hydroxylated w-ZnO(10-10) (3.0 terminal OH, 3.0 bridging OH and 3.0 H2O per nm²), reaction O-H* + SiCl4 → O-SiCl3* + HCl (first ligand exchange), 1.34 nm² slab cell | r2SCAN+rVV10 (remark: this method missed its lab check on barriers; a barrierless path may exist; a higher saddle may lie on the way; a lower path may exist; a surface atom is also pulled from its site; the path ends above the lowest product, and the step's own rise may be far lower; the saddle covers only part of the step) | overall barrier height, largest energy difference between any state and a later, higher one, counting desorption: 1.92 eV
adsorbate-free Ru(0001), band of the C-H stretch of CH3 bonded to Ru and Si (the higher in wavenumber of 2 such; 2 modes per cell) at the reacting site before the step SiMe3* → SiMe2* + Me* (earlier: SiMe3(NMe2) dissociates at its bond to NMe2), lateral cell size 1.0 nm² | r2SCAN+rVV10 | mean bond length ⟨r⟩ of the stretching bonds: 1.094 Å | Cartesian force constant of the bonded pair projected onto the bond axis: 30.2 eV/Å²
HfZrO4 (space group Pc), Ag on Hf's site, polar orthorhombic phase, Hf and Zr in alternate (001) planes, charge -2, spin 1/2, about C1 symmetry, nucleus: Hf with 7 O at 2.05 to 2.26 Å, 3.7 Å from the atom with the most spin | PBEsol on HSE06 geometries (remark: hardly checked against measurements for such a metal; the isotropic part lacks core polarization) | Hf-177 isotropic HFCC: 3.37 MHz | ¹⁷⁷Hf anisotropic hyperfine parameter b (A∥ = a + 2b): 0.98 MHz
dissociation of adsorbed Ti(CH3)Cl3 into adsorbed Ti(CH3)Cl2 and Cl on the Si-terminated C54-TiSi2(111) surface precovered with 8.8 CH3/nm², simulation cell of 1.36 nm² in the surface plane | r2SCAN+rVV10//rev-vdW-DF2 (remark: the same calculation in rev-vdW-DF2 missed its lab check on clean surfaces' barriers; the barrier may be too high, as the path starts above the reactants' lowest state; the surface itself rearranges; the layer rearranges into a higher form than its reference, and a lower one may exist; may include a further rebuilding of the surface; it binds differently on the clean surface) | coverage-induced shift of the transition-state energy from its clean-surface value, both relative to the gas phase: 1.84 eV
4-atom Mg cluster on bare CoSi2(111), ending in a Si-Co-Si trilayer, most stable isomer not lying flat on the surface | r2SCAN+rVV10 | minimum Mg–Mg distance within the cluster: 3.12 Å | nearest-neighbor distance to a surface Si atom: 2.60 Å | Σq_Bader over the cluster atoms: 3.95 e | Hirshfeld net spin population N↑ − N↓ of the cluster: 0.4 μ_B | adhesion energy relative to the free cluster frozen in its supported geometry (positive = bound): 8.29 eV
gas-phase reaction MoCp2 + SiH3NHSiH3 → MoH(N(SiH3)2)Cp2, second reactant: a molecular model of an imide bridge; surface modeled: silicon nitride | transition-state theory with Eckart tunneling on ωB97M-V//ωB97X-D3(BJ) (remark: not checked against measurements; needs a change of spin, so may be far slower; another path, which needs no crossing of spins, may set the rate) | log10 of the high-pressure-limit rate constant (cm³ molecule⁻¹ s⁻¹) for the singlet pathway at 100 °C: -23.9 | log10 of the high-pressure-limit rate constant (cm³ molecule⁻¹ s⁻¹) for the singlet pathway at 200 °C: -22.3 | log10 of the high-pressure-limit rate constant (cm³ molecule⁻¹ s⁻¹) for the singlet pathway at 300 °C: -21.2 | log10 of the high-pressure-limit rate constant (cm³ molecule⁻¹ s⁻¹) for the singlet pathway at 400 °C: -20.3
C (space group Fd-3m), interstitial Mn, charge +1 | HSE06 (partly with r2SCAN force constants) + T-matrix (remark: not checked against measurements; from a small supercell, whose images affect the defect strongly) | first (lowest) phonon-scattering resonance frequency, from phase shifts, whether sharp or broad: 6.1 THz
ordered GeSe0.75S0.25 (space group P-1, No. 2), interstitial Na (Na_i), ordered alloy | r2SCAN+rVV10 with HSE06 band edges (remark: the carriers may be the host's own; a lower state may be missing; a further charge may be stable) | single stable charge state of the dopant: 1 e
α-Al2O3 (space group R-3c), Be on Al's site, charge +2, spin 3/2, about C3 symmetry, nucleus: Al with 6 O at 1.83 to 2.00 Å, 2.0 Å from the atom with the most spin | DD-PBE0 on HSE06 geometries (remark: the isotropic part lacks core polarization) | isotropic component of the aluminum-27 hyperfine interaction: -13.0 MHz | b(²⁷Al) = (A∥ − A_iso)/2: -0.05 MHz
acid hydrolysis of the Si–N bond in the silicon nitride cluster model Si(NHSiH3)2(NH2)-NHSiH3 by H3O⁺ in aqueous solution, 3 additional explicit H₂O, etchant at 1 mol L⁻¹, alternative pathway (associative) rather than the lowest found | ωB97M-V/C-PCM//B3LYP-D4 (remark: this method missed its lab check; rough, as a constrained structure stands in for a saddle; ωB97M-V's Si-N barriers are far below those from measured etch rates) | ΔG‡(25 °C, largest rise from reactants or any earlier minimum): 45.5 kJ/mol
sinoite (disilicon dinitride oxide), Sb dopant on a Si site (SbSi), spin magnetic moments of 0 and 1 μB in charge states +1 and 0, respectively | DD-r2SCAN + one-dimensional multiphonon theory with HSE06 coupling (remark: such values missed their lab check badly, and real capture can be far faster) | hole capture cross-section σp at room temperature via direct multiphonon emission, defect charge q = 0 before capture: 5.6e-23 cm²
P-4m2 phase of InAlP2 in which silicon substitutes for 12.5% of the aluminum atoms (1.4×10²¹ dopants per cm³), ordered alloy supercell, periodic charge-neutral doping, pristine r2SCAN lattice constants, SOC not included | HSE06 on r2SCAN geometries (remark: this method missed its lab check) | calculated dopant-induced band-gap change ΔEg between host-derived band edges: -0.064 eV
α-cristobalite SiO2(101) at a hydroxyl coverage of 4.9 nm⁻² (one OH per silanol Si), reaction O-AlEt2* + OH → O-AlEt(CH2CH2)* + H2O (hydrogen abstraction by a radical; following O-H* + AlEt3 → O-AlEt2* + C2H6; the grafted Al is bonded to one O and one OH of the surface), periodic cell with a 1.63 nm² cross section | HSE06-D3(BJ)//r2SCAN+rVV10 (remark: not checked against measurements) | E(separated products) − E(separated reactants): -0.95 eV | energy change on going from infinitely separated reactants to surface-bound products, before any desorb: -1.39 eV | ΔE for desorption of the volatile product: 0.44 eV
TaSi2 (tantalum disilicide) (space group P6222, No. 180), C40 structure, uniaxial tension along [0001], all other stress components relaxed | r²SCAN | lateral strain ε_lat normal to the plane containing the load axis and [2-1-10] at 1% longitudinal tensile strain: -0.2 % | lateral strain ε_lat normal to the plane containing the load axis and [2-1-10] at 2.5% longitudinal tensile strain: -0.5 % | lateral strain ε_lat normal to the plane containing the load axis and [2-1-10] at 5% longitudinal tensile strain: -1.0 % | lateral strain ε_lat normal to the plane containing the load axis and [2-1-10] at 7.5% longitudinal tensile strain: -1.5 % | lateral strain ε_lat normal to the plane containing the load axis and [2-1-10] at 10% longitudinal tensile strain: -1.9 % | lateral strain ε_lat normal to the plane containing the load axis and [2-1-10] at 12.5% longitudinal tensile strain: -2.2 %
amorphous InGaZnO4, O atom (neighbours Ga at 1.89 Å (which has 4 O), Zn at 1.91 Å (3 O), Zn at 2.09 Å (4 O), In at 2.33 Å (4 O); 3.5 Å from the defect) at an O vacancy holding one H (charge -1; as H on metal; the missing O was bonded to 3 In; nearest metals In at 1.7 Å, In at 1.8 Å, In at 2.2 Å, Zn at 3.1 Å and In at 3.2 Å) | LAK on r2SCAN geometries (remark: such values missed their lab check; a learned potential made the glass; it may ionize in a larger cell; metals trap two of the electrons, and in HSE06 such forms are almost never as stable as charge +1) | NQCC C_Q for ¹⁷O: 2.81 MHz | asymmetry parameter of the nuclear quadrupole interaction: 0.26
cubic yttrium sesquioxide (space group Ia-3, No. 206), pair made of an O monovacancy and a Si dopant on an Y site (VO–SiY), C1 geometry, q = +3 | HSE06 at r2SCAN's lattice | average Si–O bond length over 4 bonds to the defect Si: 1.677 Å
Bi_W in a-W2C, mean across local environments, one per site | PBEsol on r2SCAN geometries (remark: not checked against measurements; a learned potential made the glass; some hops don't start from their lowest state; only 2 sites gave a value; sites were chosen for an easy hop of the host's atom) | vacancy exchange barrier with a neighboring W vacancy: 0.19 eV
reaction AlH(CH3)2* → AlH(CH3)* + CH3* on Al-terminated RuAl(100) precovered with 3.1 (Cp) per nm², simulation cell of 1.61 nm² in the surface plane | RPBE//rev-vdW-DF2 (remark: no saddle, and the path may rise further) | maximum of the proposed path's energy profile (separately adsorbed products set to zero): 0.59 eV
As on Ga's site in free-standing monolayer GaS | dielectric-dependent range-separated hybrid r2SCAN (remark: such values missed their lab check) | ε(2+/+) − Ev: 0.74 eV | Ec − ε(2+/+): 3.56 eV | absolute (+2/+1) transition level (vacuum level = 0): -6.60 eV | ε(+/0) − Ev: 1.35 eV | Ec − ε(+/0): 2.94 eV | absolute (+1/0) transition level (vacuum level = 0): -5.99 eV
hydrolysis of the Ta–O bond in the Ta2O5 cluster model TaO(OH)2-OTaO(OH)2 by H2O in aqueous solution, microsolvated by 3 additional waters, hydrolysis in pure water | LC-ωPBE-D3(BJ)/SMD//B3LYP-D4 (remark: this method missed its lab check; the change with temperature is unreliable; the metal has fewer neighbors than in many solids, so may react far more easily than its film; the metal may hold too few waters; ωB97M-V's barriers on metals are below measured ones; forms with a further bridge, which can be much lower, were left out) | decadic logarithm of the Eyring–Polanyi rate per bond in s⁻¹ at 80 °C in neat water: 4.4 | decadic logarithm of the Eyring–Polanyi rate per bond in s⁻¹ at 160 °C in neat water: 5.9
Pca2_1 ZrO2 (101) slab in vacuum (8 cation layers), polar along c, each face carrying 3 NH3 per 37 Å² surface cell | PBEsol on r2SCAN+rVV10 geometries (remark: not checked against measurements; it may have no barrier to the lower form; sensitive to the arrangement of H; only metastable) | ΔE_vac (P+ surface minus P− surface): -1.06 eV
a single Cu adatom on Os(0001) | GGA-PBEsol (remark: the same calculation in r2SCAN+rVV10 missed its lab check on barriers) | surface migration energy by the hopping mechanism, easiest direction: 0.166 eV
WCl6 adsorbed on Si-terminated tetragonal WSi2(112) precovered with 6.4 Cl per nm², 1.24 nm² cell | r2SCAN+rVV10//rev-vdW-DF2 (remark: the same calculation in rev-vdW-DF2 missed its lab check on clean surfaces; the surface itself rearranges; it may split as it lands; a ligand has nearly left the adsorbed molecule; an adsorbed state may be short-lived; the layer has a lower arrangement that the search missed; may include a further rebuilding of the surface) | weakening of adsorption relative to the clean surface (positive if weaker): 2.00 eV
wurtzite GaN (space group P63mc), Na on Ga's site, charge +1, 3 unpaired electrons, no free-carrier scattering, 1e20 defects/cm³, 300 K, relaxation-time approximation | r2SCAN + T-matrix and Boltzmann transport (remark: this method missed its lab check on dopants that give free carriers; the defect's scattering is probably a little low; leaves out scattering by the defect's spin or reorientation; the change in the bonds probably reaches beyond the atoms calculated; sensitive to a small gap between the defect's levels) | 50% accumulation frequency of the lattice thermal conductivity: 1.9 THz | phonon mean free path Λ corresponding to a normalized cumulative thermal conductivity of 50%: 660 nm